Simulation summary

Q: What does r2SCANh give for trigonal Ca3Ga3SbSi2O14 (space group P321, #150)?
A: The calculated least direct gap is 5.53 eV, the density is 4.31 g/cm³ and the energy above competing phases is -9 meV/atom.

Task: estimate the r2SCAN result for Zr2Al3 (space group Fdd2).
Answer: product of λ and the phonons' mean square energy in r2SCAN, with any correction for spin-orbit coupling 186 meV² and logarithmic mean energy of the phonons that couple 19.4 meV

Q: What does HSE06 give for rhombohedral Sr6CdZr(BO3)6 (space group R-3, #148)?
A: The volume is 12.8 Å³/atom.

Task: estimate the r2SCAN result for LaFe4Sb12 (space group Im-3).
Answer: volume 22.7 Å³/atom